Calculated properties

| crystal | symmetry | system | functional | calculated energy gap [eV] | experiment |
|---|---|---|---|---|---|
| BeCd₃TeS₃ | R3m | at the lattice parameters of BeHg₃TeS₃ | HSE06 | 2.00 | - |
| zinc-blende ZnSe | F-43m | -1.5% uniaxial strain along [001] | HSE06 | 2.39 | unstrained ZnSe (sphalerite, F-43m): band gap 2.58 eV (at Γ) |